Calculated properties

With DFT-PBEsol, we obtain for In substituting for Ge in La4GeAs2 [I-42d] (1 in 4) a N(E) within ~0.4 eV of EF of 0.780 states/eV per atom.
With DFT-HSE06, we obtain for Sr2Pd4As3 [C2] a N(E) within ~0.4 eV of EF of 0.293 states/eV per atom.
With DFT-HSE06, we obtain for the CuNiO2(100) surface [C2/m] (7.2-Å-thick slab) (remark: doubtful) a calculated bandgap energy of 2.8 eV. Experimentally, CuNiO2 (phase not stated) has a band gap of 2.4 eV (sol-gel film, grain size 115 nm).
Calculations on In2AlP3 [C2221] with AK13 yield a calculated maximum bandgap in the neighbourhood of the Fermi energy of 2.557 eV and a calculated E_gap (HOMO-LUMO) of 2.557 eV.